{"formula": "Hg₄Be₂TeSe₅", "sg": "Cm, #8", "case": "-4.5% biaxial strain in the (001) plane", "xc": "PET-OMAD-S+D3(BJ) (machine-learned potential)", "E_strained − E_unstrained [meV/atom]": 33.34, "mean biaxial stress (tension positive) [GPa]": -4.886}